We ran r²SCAN on Y₃CuSiSe₇ (P6₃, hexagonal) and found that its bulk elastic modulus is 60 GPa.
When CaLa2O2F4 (I4/mmm) is calculated with r2SCAN+rVV10, the bulk elastic modulus is 107 GPa.
When Ba₆Mo₅O₂₀(AsO₄) (P1̄, triclinic) is calculated with r²SCAN, the bulk elastic modulus is 63 GPa.
We ran r²SCAN on La₂EuO₂ (I4/mmm, tetragonal) and found that its bulk elastic modulus is 31 GPa.
When SmAgS2 (Pnma) is calculated with r²SCAN, the bulk elastic modulus is 60 GPa.
When Ta₆Nb₃Hg₃N₄ (P3̄1m, trigonal) is calculated with PBEsol, the bulk elastic modulus is 207 GPa.
We ran r²SCAN on YAlN2 (Pnma) and found that its bulk elastic modulus is 177 GPa.
We ran r²SCAN on Zr₃TiO (Pm3̄m, cubic) and found that its bulk elastic modulus is 139 GPa.